Simulation summary

r2SCAN meta-GGA gives NaLuSb2O6 (R3, No. 146) a formation enthalpy of -2.1 eV per atom.
PET-MAD-S 1.6 (machine-learned potential) predicts that Y2GaTe (R-3m, No. 166) has a formation enthalpy of -1.1 eV per atom.
r²SCAN+rVV10 predicts that Ti2Al (P-62m, No. 189) has a formation enthalpy of -0.3 eV per atom.
GGA-PBEsol gives Fe9ZnCd2 (Cmmm, No. 65) (remark: doubtful) a formation enthalpy of 0.2 eV per atom.
HSE06+D3(BJ) predicts that Bi2SSe2 (C2/m, No. 12) has a formation enthalpy of -0.4 eV per atom.
MACE-MPA-0 (machine-learned potential) gives Ga2AlIn2Sb5 (R3m, No. 160) a formation enthalpy of -0.1 eV per atom.
DFT-LDA predicts that Sc3TlIn2Te6 (C2/m, No. 12) has a formation enthalpy of -0.9 eV per atom.
GGA-PBEsol gives Ta4GaGeC2 (P-6m2, No. 187) a formation enthalpy of -0.6 eV per atom.
PET-OMat-S (machine-learned potential) predicts that CsLi2As (Pmmn, No. 59) has a formation enthalpy of -0.6 eV per atom.
rev-vdW-DF2 predicts that Rb2TaSCl5 (I4mm, No. 107) has a formation enthalpy of -1.8 eV per atom.
r2SCAN meta-GGA gives NbRe4 (I4/mmm, No. 139) a formation enthalpy of 0.1 eV per atom.
SCAN predicts that ZnLaYAl (F-43m) (remark: doubtful: it includes the strain energy of another functional's geometry) has a formation enthalpy of -0.4 eV per atom.
vdW-DF-C09 predicts that Pd2AuAl3 (P4/mmm, No. 123) has a formation enthalpy of -0.7 eV per atom.
r²SCAN+D3(BJ)-ATM gives In5SnSb3Te (P1, No. 1) a formation enthalpy of -0.2 eV per atom.
DFT-LDA predicts that Ga7As2Sb5 (R3m, No. 160) (remark: doubtful: it includes the strain energy of another functional's geometry) has a formation enthalpy of -0.2 eV per atom.
SevenNet-0 (machine-learned potential) predicts that Hg2MgSe2Te (Immm, No. 71) has a formation enthalpy of -0.4 eV per atom.